DFT results

compound & space group & case & method & result \\
\hline
delta′-LiAl3 & - & lattice fixed to that of ScAl3 & PBEsol & average nearest-neighbor distance 2.876 angstrom; ⟨d⟩ from the Li site to its 12 NNs 2.876 angstrom \\
NaCl-type ScSb & - & +1% (110) biaxial strain, out-of-plane dimension fixed & PBEsol & average nearest-neighbor distance 2.916 angstrom; minimum first-shell distance around Sc 2.916 angstrom; longest Sc–neighbour distance in the first coordination sphere 2.931 angstrom \\
ordered Mg0.5Cd0.5S & P3m1, no. 156 & lattice fixed to that of MgCdSe2 & PBEsol & average nearest-neighbor distance 2.591 angstrom; ⟨d⟩ from the S site to its 4 NNs 2.605 angstrom \\
PbFCl-type PbFBr & - & lattice fixed to that of PbFCl & PBEsol & average nearest-neighbor distance 2.689 angstrom; ⟨d⟩ from the Br site to its 13 NNs 3.288 angstrom \\
B2AsSb & P-4m2, no. 115 & +3.6% (001) biaxial strain, out-of-plane dimension fixed & PBEsol & average nearest-neighbor distance 2.193 angstrom; minimum first-shell distance around B 2.166 angstrom; longest B–neighbour distance in the first coordination sphere 2.273 angstrom \\
Ga2PAs & P-4m2 & on the lattice of Al2PAs & PBEsol & average nearest-neighbor distance 2.406 angstrom; ⟨d⟩ from the Ga site to its 4 NNs 2.414 angstrom \\
ordered Sc0.5In0.5N & R-3m, no. 166 & +3.6% shear, axes [0001] and [1-100] & PBEsol & average nearest-neighbor distance 2.229 angstrom; minimum first-shell distance around In 2.265 angstrom; longest In–neighbour distance in the first coordination sphere 2.344 angstrom \\
AgAlS2 & P3m1 & +1.5% uniaxial strain along [0001], other dimensions held & PBEsol & average nearest-neighbor distance 2.410 angstrom; minimum first-shell distance around Ag 2.417 angstrom; longest Ag–neighbour distance in the first coordination sphere 2.680 angstrom \\